Simulation summary

Task: estimate the r2SCAN result for Cs4CaF5 (I4/m, No. 87).
Answer: density of electronic states g(E) within roughly 0.2 eV on either side of the Fermi level 0.149 states/eV per atom

Q: What does PBEsol give for the (010) surface of Hf2Nb2CN2 (Imm2) (11.2 Å film)?
A: The density of electronic states g(E) within roughly 0.2 eV on either side of the Fermi level is 0.458 states/eV per atom.

Task: estimate the HLE17 result for the (111) surface of USn3 (Pm-3m) (5.2 Å film) (remark: not the ground state; doubtful).
Answer: density of electronic states g(E) within roughly 0.2 eV on either side of the Fermi level 1.043 states/eV per atom and maximum local spin moment 3.306 μ_B

Task: estimate the HSE06 result for LiZrSe2 (P-3m1, No. 164).
Answer: density of electronic states g(E) within roughly 0.2 eV on either side of the Fermi level 0.347 states/eV per atom and average band velocity magnitude at E_F 6.046 10⁵ m/s

Task: estimate the BEEF-vdW result for a Mg4GaSn5(1 1 0) slab (P4/mmm, No. 123) (9.4 Å thick layer) (remark: doubtful).
Answer: density of electronic states g(E) within roughly 0.2 eV on either side of the Fermi level 0.340 states/eV per atom

Task: estimate the PBEsol result for SrRuGe3 (I4mm).
Answer: density of electronic states g(E) within roughly 0.2 eV on either side of the Fermi level 0.555 states/eV per atom

Q: What does PBEsol give for Ba3LaAg4 (P4/mmm, No. 123)?
A: The density of electronic states g(E) within roughly 0.2 eV on either side of the Fermi level is 0.936 states/eV per atom, the Hill shear modulus is 14.14 GPa, the Hill Young's modulus E_H is 37.06 GPa, the C11 is 48.05 GPa, the C12 is 26.17 GPa and the C13 is 23.70 GPa.

Q: What does SOGGA give for a LaZrCu(1 0 0) slab (Cmcm, No. 63) (10.1 Å thick layer)?
A: The density of electronic states g(E) within roughly 0.2 eV on either side of the Fermi level is 1.137 states/eV per atom.

Task: estimate the PBEsol result for a CaLa5(1 1 0) slab (P4/mmm, No. 123) (5.1 Å thick layer).
Answer: density of electronic states g(E) within roughly 0.2 eV on either side of the Fermi level 1.809 states/eV per atom

Q: What does r²SCAN+rVV10 give for the (100) surface of HfRhNiZn (I-4m2) (6.0 Å film)?
A: The density of electronic states g(E) within roughly 0.2 eV on either side of the Fermi level is 0.678 states/eV per atom.

Task: estimate the HSE06 result for a MoRhP(0 1 0) slab (Pnma, No. 62) (3.9 Å thick layer).
Answer: density of electronic states g(E) within roughly 0.2 eV on either side of the Fermi level 0.787 states/eV per atom

Task: estimate the HSE06 result for a (110) slab of MoNi2Zn (approximately 7 Å thick).
Answer: density of electronic states g(E) within roughly 0.2 eV on either side of the Fermi level 0.421 states/eV per atom

Q: What does PBEsol give for LaRu (P63/mmc, No. 194)?
A: The density of electronic states g(E) within roughly 0.2 eV on either side of the Fermi level is 0.548 states/eV per atom, the average band velocity magnitude at E_F is 5.753 10⁵ m/s, the Hill shear modulus is 23.13 GPa, the Hill Young's modulus E_H is 64.07 GPa, the C11 is 112.5 GPa and the C12 is 76.96 GPa.

Q: What does PBEsol give for a Co5Ag3(1 0 0) slab (Imm2, No. 44) (6.6 Å thick layer)?
A: The density of electronic states g(E) within roughly 0.2 eV on either side of the Fermi level is 1.144 states/eV per atom, the spin polarisation of the electronic states near the Fermi level is -69.71 % and the maximum local spin moment is 1.923 μ_B.

Task: estimate the r2SCAN result for the (100) surface of Y3CBi (P4/mbm) (3.4 Å film).
Answer: density of electronic states g(E) within roughly 0.2 eV on either side of the Fermi level 0.743 states/eV per atom

Task: estimate the HSE06 result for Mg5Ag4Zn (P4/mmm, No. 123).
Answer: density of electronic states g(E) within roughly 0.2 eV on either side of the Fermi level 0.218 states/eV per atom

Task: estimate the LDA result for an alpha-nickel(II) sulfide(10-10) slab (P63/mmc, No. 194) (5.9 Å thick layer).
Answer: density of electronic states g(E) within roughly 0.2 eV on either side of the Fermi level 0.614 states/eV per atom

Q: What does r2SCAN give for a Cu3Au-type TaIr3(3 1 1) slab (4.7 Å thick layer)?
A: The density of electronic states g(E) within roughly 0.2 eV on either side of the Fermi level is 0.808 states/eV per atom.

Q: What does LDA give for zirconium monogermanide (ZrGe) (Pnma, No. 62)?
A: The density of electronic states g(E) within roughly 0.2 eV on either side of the Fermi level is 0.247 states/eV per atom.

Q: What does r2SCAN give for a BaAu2Sn2(1 0 0) slab (P4/nmm, No. 129) (9.5 Å thick layer)?
A: The density of electronic states g(E) within roughly 0.2 eV on either side of the Fermi level is 0.518 states/eV per atom.

Q: What does r2SCAN give for a Ba2Au5Ga(1 0 0) slab (I4mm, No. 107) (16.3 Å thick layer) (remark: doubtful)?
A: The density of electronic states g(E) within roughly 0.2 eV on either side of the Fermi level is 0.326 states/eV per atom.

Q: What does r2SCAN give for a 2D sheet of TaSn2Se6 (C2/m, No. 12) (2 ML)?
A: The density of electronic states g(E) within roughly 0.2 eV on either side of the Fermi level is 0.186 states/eV per atom.

Task: estimate the TASK result for a (100) slab of PdAu2Sn6 (film thickness ~10 Å, plane indexed on the ordered lattice, Pb replacing the outermost Sn atoms) (remark: doubtful).
Answer: density of electronic states g(E) within roughly 0.2 eV on either side of the Fermi level 0.431 states/eV per atom

Q: What does LDA give for a Ba2Cd(1 1 0) slab (I4/mmm, No. 139) (14.8 Å thick layer)?
A: The density of electronic states g(E) within roughly 0.2 eV on either side of the Fermi level is 1.185 states/eV per atom.